Within ωB97M-V/C-PCM//B3LYP-D4, aqueous-phase Si–O bond cleavage by H2O, aided by H3PO4, in the SiO_xN_y model cluster Si(NH2)3-OSiH3 (3 further explicit waters, etchant at 1 mol/L, associative path) (remark: this method missed its lab check) is found to have a ΔG of the reactant complex vs. separated reactants (25 °C) of -5.0 kJ mol⁻¹, a Gibbs free energy of the first transition state (Si-O bond formation) relative to the separated reactants at 25 °C of 26.2 kJ mol⁻¹, a G(first intermediate, adduct) − G(separated reactants) at 25 °C of 15.3 kJ mol⁻¹, a relative Gibbs energy of TS2 (hydrogen transfer, 25 °C, separated reactants as zero) of 18.6 kJ mol⁻¹, a relative free energy at 25 °C of the adduct formed as the second intermediate, with the sum of the isolated reactants set to zero of 23.7 kJ mol⁻¹ and a relative Gibbs energy of intermediate 3 (adduct, 25 °C, separated reactants = 0) of -43.2 kJ mol⁻¹.
Within rev-vdW-DF2, C2H2* → CHC* + H* on Mo(110) precovered with 10.7 O/nm² (1.12 nm² cell) (remark: this method missed its lab check on clean surfaces' barriers; the layer has a lower arrangement that the search missed; the layer rearranges into a higher form than its reference, and a lower one may exist) is found to have a forward activation barrier from the adsorbed reactant of 1.52 eV and a transition-state energy relative to that on the clean surface, both referenced to the gas phase of 1.11 eV.
Within ωB97M-V/C-PCM//B3LYP-D4, water attack facilitated by H2SO4(aq) on the SiN_x model cluster Si(NH2)2F-NHSiH3 with rupture of the Si–N bond (3 further explicit waters, etchant at 1 mol/L, its parts already together, associative path) (remark: this method missed its lab check) is found to have a relative Gibbs energy of intermediate 4 (adduct, 25 °C, separated reactants taken as zero) of -71.0 kJ mol⁻¹, a free energy ΔG of the fifth activated complex (2 hydrogen transfers) relative to the separate reactants at 25 °C of -51.6 kJ mol⁻¹, a ΔG of the fifth intermediate (adduct) vs. separated reactants at 25 °C of -122.6 kJ mol⁻¹, a relative free energy of TS6 (Si-O scission, 25 °C, isolated reactants = 0) of -42.3 kJ mol⁻¹, a G(Int6, adduct) − G(separated reactants) at 25 °C of -49.0 kJ mol⁻¹ and a Gibbs energy of the seventh transition state relative to the separated reactants (Si-O forms, 25 °C) of -30.4 kJ/mol.
Within r2SCAN+rVV10, N2 adsorbed on bare Cu(111) (coverage 1.14 per nm², intact) (remark: this method missed its lab check) is found to have an adsorption energy (negative if bound) of -0.12 eV.
Within a collision-limit estimate on ωB97M-V//PBE0-D3(BJ), the gas-phase reaction SMe2 → SMe + Me (remark: not checked against measurements) is found to have an upper bound on log10(k∞/s⁻¹) at 200 °C of -15.6, an upper bound on log10(k∞/s⁻¹) at 300 °C of -9.7 and an upper bound on log10(k∞/s⁻¹) at 400 °C of -5.5.
SiH4 adsorbed on fluorinated monoclinic ZrO2(-111), with 18.0 F per nm² (coverage 0.75 per nm², intact) was studied in rev-vdW-DF2//r2SCAN+rVV10 (remark: not checked against measurements; the surface is metastable, as it has a lower form), where its adsorption energy (negative if bound) equals -0.23 eV.
Within r2SCAN+rVV10//rev-vdW-DF2, SiI2/C54-TiSi2(111) (Si-terminated) (remark: the same calculation in rev-vdW-DF2 missed its lab check; some starts fell apart, so it may be short-lived) is found to have an adsorption energy E_ads (negative = bound) of -2.44 eV and a formation energy relative to HI(g), SiH4(g) and H2(g) of -2.26 eV.
the gas-phase reaction YCp3 → YCp2 + Cp was studied in a collision-limit estimate on PBE0-D3(BJ) (remark: not checked against measurements), where its upper bound on log10(k∞/s⁻¹) at 200 °C equals -21.3, its upper bound on log10(k∞/s⁻¹) at 300 °C equals -13.9 and its upper bound on log10(k∞/s⁻¹) at 400 °C equals -8.7.